Calculated properties

Within GGA-PBEsol, triiron silicide (space group Pm-3m) is found to have a volumetric mass density of 7.332 g/cm³, a mean NN distance of 2.502 Å, a unit-cell edge length a of 3.538 Å and an average Si-site bond length (12 nearest neighbors) of 2.502 Å. When Fe3Si (Fm-3m) is measured, the density is 7.191 g/cm³ (single crystal, 293 K).
Within GGA-PBEsol, the hafnium ruthenium nitride Hf2Ru3N5 (space group I4/mmm) is found to have a volumetric mass density of 11.79 g/cm³, a mean NN distance of 2.104 Å, a unit-cell edge length a of 3.069 Å, a c lattice constant of 21.85 Å and an average Ru-site bond length (6 nearest neighbors) of 2.159 Å.
the niobium tungsten telluride NbW3Te8 (space group P-6m2) was studied in rev-vdW-DF2, where its volumetric mass density equals 8.946 g/cm³, its mean NN distance equals 2.754 Å, its unit-cell edge length a equals 3.566 Å, its c lattice constant equals 28.07 Å and its average Te-site bond length (3 nearest neighbors) equals 2.754 Å.
Within GGA-PBEsol, InBNSb (space group R3m) is found to have a volumetric mass density of 6.354 g/cm³, a mean NN distance of 1.885 Å, a unit-cell edge length a of 3.617 Å, a c lattice constant of 18.09 Å and an average Sb-site bond length (3 nearest neighbors) of 2.287 Å.
Within GGA-PBE, the gallium aluminum antimonide GaAl6Sb7 (space group R3m) is found to have a volumetric mass density of 4.254 g/cm³, a mean NN distance of 2.697 Å, a unit-cell edge length a of 4.406 Å, a c lattice constant of 75.50 Å and an average Sb-site bond length (4 nearest neighbors) of 2.698 Å.
Ag3Bi2AsSe6 (space group P-3m1) was studied in r²SCAN, where its volumetric mass density equals 7.548 g/cm³, its mean NN distance equals 2.850 Å, its unit-cell edge length a equals 4.080 Å, its c lattice constant equals 19.68 Å and its average As-site bond length (6 nearest neighbors) equals 2.776 Å.
ordered Zr0.5Hf0.5Se2 (space group Pmmn) was studied in LDA, where its volumetric mass density equals 7.164 g/cm³, its mean NN distance equals 2.644 Å, its unit-cell edge length a equals 4.543 Å, its cell length b equals 4.543 Å, its c lattice constant equals 13.15 Å and its average Se-site bond length (10 nearest neighbors) equals 3.089 Å.
Within LDA, magnesium silicon phosphide (space group Pna21) is found to have a volumetric mass density of 2.317 g/cm³, a mean NN distance of 2.300 Å, a unit-cell edge length a of 6.519 Å, a cell length b of 7.988 Å, a c lattice constant of 6.295 Å and an average P-site bond length (2 nearest neighbors) of 2.242 Å. In the lab, MgSiP2 (chalcopyrite, I-42d) shows a density of 2.29 g/cm³ (from lattice constants).